{"formula": "RbTa2O2Cl4", "sg": "Pmm2", "xc": "r²SCAN+rVV10", "magnetic moment per atom [μ_B/atom]": 0.00}
{"formula": "CsZn4Sb3", "sg": "R-3m", "xc": "r2SCAN meta-GGA", "magnetic moment per atom [μ_B/atom]": 0.00}